crystal, case, method, remark, result
"Si-substituted ZnO (P63mc, Zn-site dopant fraction 2.78%, dopant concentration 1.2×10²¹ cm⁻³)", "neutral dopants on a regular lattice, r2SCAN cell of the dopant-free crystal", r²SCAN, not checked against measurements, Δ_SOC(E_F − E_C) for the undoped host with rigid bands at the same electron concentration n 0.000 eV
3C-SiC (F-43m) with N on 3.7% of the C sites (1.8×10²¹ cm⁻³), "periodic array of neutral dopants, at the undoped r2SCAN lattice", r²SCAN, not checked against measurements, Δ_SOC(E_F − E_C) for the undoped host with rigid bands at the same electron concentration n 0.000 eV
Si3Ge (P-4m2) with Sb on 2.08% of the Ge sites (2.5×10²⁰ cm⁻³), "ordered alloy, periodic array of neutral dopants, at the undoped r2SCAN lattice", r²SCAN, not checked against measurements, Δ_SOC(E_F − E_C) for the undoped host with rigid bands at the same electron concentration n 0.000 eV
"Si:As (Fd-3m, [As] = 7.7×10²⁰ cm⁻³, 1.56% of Si sites)", "neutral dopants on a regular lattice, r2SCAN cell of the dopant-free crystal", r²SCAN, not checked against measurements, Δ_SOC(E_F − E_C) for the undoped host with rigid bands at the same electron concentration n 0.000 eV
ZnO (P63mc) with Mo on 2.08% of the Zn sites (8.8×10²⁰ cm⁻³), "periodic array of neutral dopants, at the undoped r2SCAN lattice", r²SCAN, not checked against measurements, Δ_SOC(E_F − E_C) for the undoped host with rigid bands at the same electron concentration n 0.000 eV
"W-substituted SnO2 (P42/mnm, Sn-site dopant fraction x = 4.17%, N_W = 1.1×10²¹ cm⁻³)", "neutral dopants on a regular lattice, r2SCAN cell of the dopant-free crystal", r²SCAN, "not checked against measurements; dopant states pin the Fermi level, so the carrier count is an estimate", Δ_SOC(E_F − E_C) for the undoped host with rigid bands at the same electron concentration n -0.001 eV
sulfur-doped InAs (F-43m) with a dopant concentration of 2.8×10²⁰ atoms/cm³ (1.56% of the arsenic replaced), "neutral dopants in a periodic supercell, undoped r2SCAN+rVV10 lattice parameters", r²SCAN, not checked against measurements, Δ_SOC(E_F − E_C) for the undoped host with rigid bands at the same electron concentration n -0.001 eV
2H-WSe2 (space group P63/mmc) doped with 2.0×10²¹ cm⁻³ tantalum occupying 12.5% of the tungsten sites, "charge-neutral periodic doped supercell of the layered bulk, at the pristine r2SCAN+rVV10 lattice parameters", r2SCAN on r2SCAN+rVV10 geometries, not checked against measurements, SOC correction to E_V − E_F in a rigid-band model of the pristine host at equal hole density -0.028 eV
"Sn-substituted GaN (P63mc, Ga-site dopant fraction 2.78%, dopant concentration 1.2×10²¹ cm⁻³)", "neutral dopants on a regular lattice, r2SCAN cell of the dopant-free crystal", r²SCAN, not checked against measurements, Δ_SOC(E_F − E_C) for the undoped host with rigid bands at the same electron concentration n 0.000 eV
hexagonal 2H-WS2 (P63/mmc) with W sites 3.12% occupied by Nb (5.7×10²⁰ dopants/cm³), "charge-neutral periodic doped supercell of the layered bulk, at the pristine r2SCAN+rVV10 lattice parameters", r2SCAN on r2SCAN+rVV10 geometries, not checked against measurements, SOC correction to E_V − E_F in a rigid-band model of the pristine host at equal hole density -0.001 eV
2H-MoSe2 (space group P63/mmc) doped with 2.0×10²¹ cm⁻³ vanadium occupying 12.5% of the molybdenum sites, "charge-neutral periodic doped supercell of the layered bulk, at the pristine r2SCAN+rVV10 lattice parameters", r2SCAN on r2SCAN+rVV10 geometries, not checked against measurements, SOC correction to E_V − E_F in a rigid-band model of the pristine host at equal hole density -0.015 eV
2H-WSe2 (space group P63/mmc) doped with 2.0×10²¹ cm⁻³ arsenic occupying 6.25% of the selenium sites, "charge-neutral periodic doped supercell of the layered bulk, at the pristine r2SCAN+rVV10 lattice parameters", r2SCAN on r2SCAN+rVV10 geometries, not checked against measurements, SOC correction to E_V − E_F in a rigid-band model of the pristine host at equal hole density -0.028 eV